Simulation summary

- Al2GaN3 (P3m1), neutral nitrogen vacancy (V_N) (site 5 of 6), cell size N_atoms = 48: GGA-PBEsol mean outward relaxation of the nearest neighbours around the defect -0.037 Å, largest displacement of a host atom 0.083 Å
- CdS2Se2Zn3 (Cmm2): PET-OMat-S (machine-learned potential) formation enthalpy -0.7 eV per atom
- (11-20) theta-tantalum mononitride surface, film thickness 7.3 Å: PET-OMAD-S (machine-learned potential) surface energy per unit area 3.1 J/m2
- Al2As5Ga5P2 (Cm), neutral arsenic vacancy (V_As) (site 4 of 5), cell size N_atoms = 42: revPBE+D3(BJ) (remark: doubtful) M_tot per cell 0.333 μB, maximum local spin moment 0.035 μB
- hafnium germanate (C2/c): r²SCAN a 6.855 Å, unit-cell parameter b 10.48 Å, lattice constant c 4.847 Å
- zhangpeishanite (BaClF), (100) surface plane, film thickness 4.4 Å: HSE06@PBE calculated band gap 6.9 eV
- CoNi4Si4Ti3 (Pm), neutral nickel vacancy (V_Ni) (site 4 of 4), 24-atom supercell, elemental reference states: r²SCAN (remark: doubtful: it includes the strain energy of another functional's geometry) formation energy 2.5 eV
- As2Li2Mg3S (P4/mmm), substitutional bromine on the sulfur site (Br_S), sublattice concentration 1/4: GGA-PBE density of states within about 0.4 eV of the Fermi energy 0.156 states/eV per atom
- CdCl2-type nickel dichloride, substitutional selenium on the chlorine site (Se_Cl), biaxial ε∥ = -2% on (0001), 4.17% Se: optB88-vdW M_tot per cell 23 μB, maximum local spin moment 1.425 μB
- AlN3Sc2 (P-3m1): BLYP cell volume per atom 11 Å³ per atom
- IrCu5Al6 (Pmmm), Au substituting for Cu (next to 8 Al, 5 Cu and 1 Ir), 1 in 10: GGA-PBE (remark: doubtful: it includes the strain energy of another functional's geometry) substitution energy -0.1 eV
- InO4ScZn (R3m): GGA-PBEsol bulk modulus K 156 GPa
- stannous oxide (Pmn21): HSE06@PBE calculated band gap 2.0 eV; vs expt.: SnO (P4/nmm): band gap 0.7 eV (indirect, approximate)
- V2CoNiSi2 (P-4m2), Cr substituting for V, 1 in 8: r²SCAN density of states within about 0.4 eV of the Fermi energy 0.484 states/eV per atom, spin polarization P close to the Fermi level 63.43 %, M_tot per cell 4.954 μB, maximum local spin moment 3.092 μB
- C4Nb3Zr (R-3m), substitutional titanium on the zirconium site (Ti_Zr), sublattice concentration 1/4: PET-OMAD-S (machine-learned potential) substitution energy 0.2 eV
- Ba2SrTi3O9 (Pm), N substituting for O (site 1 of 9), 11.1% N: GGA-PBE (remark: doubtful) maximum local spin moment 0.603 μB